DFT results

DFT-r2SCAN predicts that 1/2[1-10](111) slip in cubic GaSb in #216 (shuffle set, p = 10×10²⁰ cm⁻³) (remark: not checked against measurements) has a unstable stacking fault energy (also relaxed sideways) of 961 mJ/m² and a fraction of the slip at the energy's maximum (also relaxed sideways) of 0.5.
DFT-r2SCAN gives slip by 1/2[1-10] on (111) in PbSe in Fm-3m (remark: not checked against measurements; the crystal is soft or unstable, so it depends on the cell's height) a unstable stacking fault energy (also relaxed sideways) of 294 mJ/m² and a fraction of the slip at the energy's maximum (also relaxed sideways) of 0.38.
RPBE on r²SCAN geometries gives slip along [001] on the (110) plane of cubic AlRu in #221 (normal strain of −3% across the plane (negative = compressive), σ_⊥ held at the resulting value and its work included) (remark: not checked against measurements; the true top may lie between two points) a unstable stacking fault energy (also relaxed sideways) of 1125 mJ/m².
HSE06 on r²SCAN geometries gives 1/6[11-2](111) slip in cubic ZnS in #216 (glide set, free-hole concentration of 2×10²⁰ cm⁻³) (remark: not checked against measurements) a unstable stacking fault energy (relaxed only along the normal) of 735 mJ/m² and a fault energy after the whole slip (relaxed only along the normal) of 5.7 mJ/m².
DFT-r2SCAN predicts that slip by 1/6[11-2] on (111) in Pt in Fm-3m (under 3% compressive strain along the plane's normal, counting the work against that constant stress) (remark: not checked against measurements) has a unstable stacking fault energy (relaxed only along the normal) of 457 mJ/m², a fraction of the slip at the energy's maximum (relaxed only along the normal) of 0.77, a greatest restoring stress (relaxed only along the normal) of 6.40 GPa and a fault energy after the whole slip (relaxed only along the normal) of 435 mJ/m².
HSE06 on r²SCAN geometries gives 1/2[110](001) slip in cubic ScN in #225 (d = 2.25 Å between the atomic planes on either side of the cut) (remark: not checked against measurements) a unstable stacking fault energy (relaxed only along the normal) of 2559 mJ/m².
RPBE on r²SCAN geometries gives slip along [001] on the (110) plane of cubic AlCo in #221 (3% out-of-plane tensile strain, with work against the resulting constant stress counted in the energy) (remark: not checked against measurements) a unstable stacking fault energy (relaxed only along the normal) of 1387 mJ/m².
HSE06 on r²SCAN geometries gives 1/6[11-2](111) slip in cubic GaP in #216 (glide set, n = 10×10²⁰ cm⁻³) (remark: not checked against measurements) a unstable stacking fault energy (relaxed only along the normal) of 1405 mJ/m² and a fault energy after the whole slip (relaxed only along the normal) of 28.4 mJ/m².
PBEsol on r²SCAN geometries predicts that slip along [100] on the (001) plane of cubic NiSi2 in #225 (interlayer gap 1.31 Å at the cut, equibiaxial tensile strain of 2% within the slip plane) (remark: not checked against measurements) has a unstable stacking fault energy (relaxed only along the normal) of 1505 mJ/m².
DFT-r2SCAN gives slip by [100] on (010) in Cu3Ge in Pmmn (between atomic planes 2.08 Å apart, axes b < c < a) (remark: not checked against measurements) a unstable stacking fault energy (relaxed only along the normal) of 649 mJ/m², a fraction of the slip at the energy's maximum (relaxed only along the normal) of 0.27 and a greatest restoring stress (relaxed only along the normal) of 7.72 GPa.
PBEsol on r²SCAN geometries gives 1/3[11-20](0001) slip in hexagonal MoP in #187 (remark: not checked against measurements) a unstable stacking fault energy (also relaxed sideways) of 2241 mJ/m².
DFT-r2SCAN predicts that 1/3[-12-10](10-10) slip in hexagonal InN in #186 (glide between the more closely spaced pair of atomic layers, 1.02 Å apart) (remark: not checked against measurements) has a unstable stacking fault energy (relaxed only along the normal) of 2338 mJ/m², a fraction of the slip at the energy's maximum (relaxed only along the normal) of 0.5 and a greatest restoring stress (relaxed only along the normal) of 30.22 GPa.